Simulation summary

Q: What does r²SCAN give for the Σ13 (320)[001] symmetric tilt grain boundary in rock-salt TaC?
A: The radius of the largest interstitial hole, to the nearest nucleus is 2.27 Å.